Computed values

amorphous InGaZnO4 with a low mass density of 4.75 g cm⁻³, Ga atom (bonded to 4 O at 1.81 to 1.90 Å) (the higher in coupling of 2 such), defect-free, quenched sample 8 by DFT-r2SCAN (remark: such values missed their lab check; a learned potential made the glass) -> ⁷¹Ga quadrupole coupling C_Q (eQV_zz/h) 26.3 MHz, quadrupole asymmetry parameter η 0.76
amorphous Ga-Zn oxide (Ga:Zn = 2:1), Ga atom (bonded to 4 O at 1.81 to 1.89 Å), defect-free, quenched sample 1 by HSE06 on r2SCAN geometries (remark: such values missed their lab check; a learned potential made the glass) -> ⁷¹Ga quadrupole coupling C_Q (eQV_zz/h) 17.8 MHz
amorphous InGaZnO_x (In/Ga/Zn molar ratio 4/1/1), Ga atom (bonded to 5 O; 3.67 Å from the defect) at interstitial H (charge +1; as a hydroxyl; nearest metals Ga at 2.5 Å, In at 2.5 Å, In at 2.5 Å, Zn at 2.7 Å and In at 3.3 Å) by HSE06 on r2SCAN geometries (remark: such values missed their lab check; a learned potential made the glass) -> ⁷¹Ga quadrupole coupling C_Q (eQV_zz/h) -14.4 MHz
amorphous InGaZnO_x (In/Ga/Zn molar ratio 1/4/1), Ga atom (bonded to 4 O at 1.79 to 1.87 Å), defect-free, quenched sample 2 by DFT-r2SCAN (remark: such values missed their lab check; a learned potential made the glass; the sign means little, as η is near 1) -> ⁷¹Ga quadrupole coupling C_Q (eQV_zz/h) -15.3 MHz, quadrupole asymmetry parameter η 0.91
amorphous oxide of In and Ga in the atomic ratio 1:2, Ga atom (bonded to 5 O; 3.81 Å from the defect) at an O vacancy (charge +2; the missing O was bonded to 4 Ga; nearest metals Ga at 2.1 Å, Ga at 2.1 Å, Ga at 2.1 Å, Ga at 2.2 Å and Ga at 3.3 Å) by HSE06 on r2SCAN geometries (remark: such values missed their lab check; a learned potential made the glass) -> ⁷¹Ga quadrupole coupling C_Q (eQV_zz/h) 11.5 MHz
amorphous InGaZnO_x (In/Ga/Zn molar ratio 2/1/2), Ga atom (neighbours O at 1.85, 1.89 and 1.94 Å; H at 1.54 Å; nearest metal Ga at 2.99 Å; 1.54 Å from the defect) at an O vacancy holding one H (charge +1; as H on metal; the missing O was bonded to 1 In and 2 Ga; nearest metals Ga at 2.1 Å, Ga at 2.4 Å, In at 2.7 Å, Zn at 3.2 Å and Zn at 3.2 Å) by HSE06 on r2SCAN geometries (remark: such values missed their lab check; a learned potential made the glass; the sign means little, as η is near 1) -> ⁷¹Ga quadrupole coupling C_Q (eQV_zz/h) -26.6 MHz, quadrupole asymmetry parameter η 0.93
amorphous Ga-Zn oxide (Ga:Zn = 1:2), Ga atom (bonded to 4 O; 2.96 Å from the defect) at an O vacancy holding one H (charge +1; as H on metal; the missing O was bonded to 2 Ga and 1 Zn; nearest metals Ga at 1.7 Å, Zn at 2.9 Å, Ga at 3.0 Å, Zn at 3.4 Å and Zn at 3.4 Å) by DFT-r2SCAN (remark: such values missed their lab check; a learned potential made the glass) -> ⁷¹Ga quadrupole coupling C_Q (eQV_zz/h) 18.8 MHz, quadrupole asymmetry parameter η 0.34
amorphous InGaZnO_x (In/Ga/Zn molar ratio 3/1/2), Ga atom (with a share of the trapped electrons; neighbours O at 1.86, 1.88 and 1.97 Å; nearest metal In at 2.59 Å; 2.98 Å from the defect) at an O vacancy holding one H (charge -1; as H on metal; the missing O was bonded to 2 In and 1 Ga; nearest metals In at 2.0 Å, In at 2.3 Å, Ga at 2.4 Å, Ga at 3.0 Å and Zn at 3.5 Å) by HSE06 on r2SCAN geometries (remark: such values missed their lab check; a learned potential made the glass; metals trap two of the electrons, and in HSE06 such forms are almost never as stable as charge +1; the sign means little, as η is near 1) -> ⁷¹Ga quadrupole coupling C_Q (eQV_zz/h) 17.1 MHz, quadrupole asymmetry parameter η 0.93
amorphous oxide of In and Ga in the atomic ratio 1:5, Ga atom (bonded to 4 O; 3.88 Å from the defect) at an O vacancy (charge 0; the missing O was bonded to 3 Ga; nearest metals Ga at 1.5 Å, Ga at 1.6 Å, Ga at 2.2 Å, Ga at 3.5 Å and Ga at 3.9 Å) by LAK on r2SCAN geometries (remark: such values missed their lab check; a learned potential made the glass) -> ⁷¹Ga quadrupole coupling C_Q (eQV_zz/h) 15.7 MHz
amorphous Ga2O3 (a-Ga2O3), Ga atom (bonded to 4 O; 3.52 Å from the defect) at an O vacancy holding one H (charge -1; as H on metal; the missing O was bonded to 3 Ga; nearest metals Ga at 1.3 Å, Ga at 1.6 Å, Ga at 2.6 Å, Ga at 3.5 Å and Ga at 3.5 Å) by HSE06 on r2SCAN geometries (remark: such values missed their lab check; a learned potential made the glass; metals trap two of the electrons, and in HSE06 such forms are almost never as stable as charge +1) -> ⁷¹Ga quadrupole coupling C_Q (eQV_zz/h) -22.2 MHz
amorphous InGaZnO_x (In/Ga/Zn molar ratio 1/3/2), Ga atom (bonded to 4 O; 3.68 Å from the defect) at an O vacancy (charge +2; the missing O was bonded to 2 In, 1 Ga and 1 Zn; nearest metals In at 2.1 Å, Ga at 2.2 Å, Zn at 2.5 Å, Zn at 3.6 Å and In at 3.6 Å) by LAK on r2SCAN geometries (remark: such values missed their lab check; a learned potential made the glass) -> ⁷¹Ga quadrupole coupling C_Q (eQV_zz/h) 8.4 MHz
amorphous In-Ga-Zn oxide (In:Ga:Zn = 1:3:6), Ga atom (bonded to 4 O; 3.20 Å from the defect) at interstitial H (charge -1; as a hydroxyl; nearest metals Ga at 2.4 Å, Zn at 2.5 Å, Zn at 2.6 Å, Zn at 2.7 Å and Ga at 2.9 Å) by HSE06 on r2SCAN geometries (remark: such values missed their lab check; a learned potential made the glass; metals trap two of the electrons, and in HSE06 such forms are almost never as stable as charge +1; includes a lasting rearrangement of the glass) -> ⁷¹Ga quadrupole coupling C_Q (eQV_zz/h) -15.6 MHz
amorphous In-Ga-Zn oxide (In:Ga:Zn = 2:3:1), Ga atom (bonded to 4 O at 1.84 to 1.92 Å), defect-free, quenched sample 1 by DFT-r2SCAN (remark: such values missed their lab check; a learned potential made the glass) -> ⁷¹Ga quadrupole coupling C_Q (eQV_zz/h) -11.9 MHz, quadrupole asymmetry parameter η 0.67
amorphous In-Ga-Zn oxide (In:Ga:Zn = 1:2:1), Ga atom (bonded to 5 O at 1.86 to 2.07 Å), defect-free, quenched sample 4 by r2SCAN with semicore states (remark: such values missed their lab check; a learned potential made the glass) -> ⁷¹Ga quadrupole coupling C_Q (eQV_zz/h) 10.0 MHz
amorphous InGaZnO_x (In/Ga/Zn molar ratio 2/2/1), Ga atom (with a share of the trapped electrons; neighbours O at 1.89, 1.90 and 1.90 Å; nearest metal In at 2.59 Å; 2.83 Å from the defect) at interstitial H (charge -1; as a hydroxyl; nearest metals Zn at 2.3 Å, Zn at 2.4 Å, Ga at 2.7 Å, Zn at 2.7 Å and Ga at 2.7 Å) by HSE06 on r2SCAN geometries (remark: such values missed their lab check; a learned potential made the glass; the structure isn't a minimum in HSE06; metals trap two of the electrons, and in HSE06 such forms are almost never as stable as charge +1) -> ⁷¹Ga quadrupole coupling C_Q (eQV_zz/h) -15.9 MHz, quadrupole asymmetry parameter η 0.33
amorphous InGaZnO_x (In/Ga/Zn molar ratio 1/1/4), Ga atom (bonded to 4 O at 1.78 to 1.92 Å), defect-free, quenched sample 3 by DFT-r2SCAN (remark: such values missed their lab check; a learned potential made the glass) -> ⁷¹Ga quadrupole coupling C_Q (eQV_zz/h) -23.1 MHz, quadrupole asymmetry parameter η 0.85
amorphous InGaZnO_x (In/Ga/Zn molar ratio 1/1/2), Ga atom (bonded to 5 O; 2.29 Å from the defect) at interstitial H (charge -1; as a hydroxyl; nearest metals Ga at 2.3 Å, Zn at 2.4 Å, Zn at 2.5 Å, Zn at 2.5 Å and In at 3.1 Å) by HSE06 on r2SCAN geometries (remark: such values missed their lab check; a learned potential made the glass; it may ionize in a larger cell; metals trap two of the electrons, and in HSE06 such forms are almost never as stable as charge +1; the sign means little, as η is near 1) -> ⁷¹Ga quadrupole coupling C_Q (eQV_zz/h) -15.0 MHz
amorphous InGaZnO_x (In/Ga/Zn molar ratio 2/1/1), Ga atom (bonded to 4 O; 3.97 Å from the defect) at an O vacancy holding two H (charge +2; as one H on metal and a hydroxyl; the missing O was bonded to 1 In, 1 Ga and 1 Zn; nearest metals Ga at 1.8 Å, Zn at 2.1 Å, In at 2.1 Å, Ga at 3.0 Å and Zn at 3.6 Å) by LAK on r2SCAN geometries (remark: such values missed their lab check; a learned potential made the glass; includes a lasting rearrangement of the glass; the sign means little, as η is near 1) -> ⁷¹Ga quadrupole coupling C_Q (eQV_zz/h) 18.9 MHz
amorphous oxide of Ga and Zn in the atomic ratio 5:1, Ga atom (neighbours O at 1.86, 1.87 and 1.88 Å; H at 1.55 Å; nearest metal Ga at 2.81 Å; 1.55 Å from the defect) at an O vacancy holding one H (charge +1; as H on metal; the missing O was bonded to 3 Ga; nearest metals Ga at 2.0 Å, Ga at 2.4 Å, Ga at 2.5 Å, Ga at 3.1 Å and Zn at 3.5 Å) by LAK on r2SCAN geometries (remark: such values missed their lab check; a learned potential made the glass; the sign means little, as η is near 1) -> ⁷¹Ga quadrupole coupling C_Q (eQV_zz/h) -27.5 MHz, quadrupole asymmetry parameter η 0.94